Computed values

Compound & Symmetry & Case & Functional & Result \\
\hline
La7YO12(111) surface & C2/c & - & r²SCAN & E_surf 0.8 J/m^2 \\
La8Ti7IrNb7WO48 & P1 & - & r2SCANh & formation energy per atom -3.3 eV atom⁻¹ \\
TaMnSi & Pnma & - & r²SCAN & ρ 10.53 g cm⁻³; energy above the lowest-energy combination of other phases -79 meV per atom; crystal binding energy relative to isolated atoms 5.84 eV atom⁻¹; density of states at the Fermi level 0.25 per eV per atom \\
Ti6CoSi2 & P-62m & - & r2SCAN+rVV10 & mean atomic volume 15 Å³ per atom \\
CeBiHf6Si8O32 & I-4 & - & HSE06 & calculated electronic band gap 1.0 eV \\
SnTa4Nb4O21 & P2/c & - & r²SCAN & total magnetic moment per atom 0.0 μB per atom \\
Mn2Au2OS3(11-20) surface & P3m1 & - & r²SCAN & E_surf 0.4 J/m^2 \\
MgUO2Cl4 & C2/m & - & r2SCAN+rVV10 & formation energy per atom -2.5 eV atom⁻¹ \\
Ba2BeAlO3N(100) surface & C2/m & - & band alignment in G0W0 (on r2SCAN's bands) & IP (G0W0, most stable surface) 2.40 eV; depth of the G0W0 quasiparticle conduction band edge below the vacuum level -1.74 eV \\
Ca2Ni17 & R-3m & - & r²SCAN & largest site-resolved magnetic moment 0.74 μB; spontaneous magnetization 0.51 T; unsigned degree of spin polarisation at EF 67 %; energy of the lowest non-ferromagnetic order relative to the ferromagnetic state 51 meV per magnetic atom \\
Ni2ZnSi3(11-20) surface & R3m & spin-unpolarized & r²SCAN & E_surf 1.5 J/m^2 \\
CsBe2ScAl6V2O18 & R-3m & - & r²SCAN & average surface energy γ_avg of the Wulff particle 0.45 J/m^2; Wulff area ratio A_{hkl}/A_total for the dominant form 75 %; flatness of the minimum-surface-energy crystal shape 5.45; elongation of the equilibrium morphology 1; energy of formation of a 5 nm nanocrystal -3.011 eV atom⁻¹ \\
InSnNb2S4 & P-3m1 & no spin & r2SCAN+rVV10 & ρ 5.48 g cm⁻³; crystal binding energy relative to isolated atoms 4.99 eV atom⁻¹; density of states at the Fermi level 0.431 per eV per atom \\
Lu16Zr15O51(PO4)N & Pm & - & r²SCAN & total magnetic moment per atom 0.0 μB per atom \\
GeSi4H2 & P-3m1 & - & HSE06 & calculated smallest direct band-gap energy Eg,dir 1.46 eV; bandgap calculated with spin–orbit coupling (SOC) 1.16 eV \\
WIr2 & Cmcm & - & r²SCAN & mean atomic volume 15 Å³ per atom \\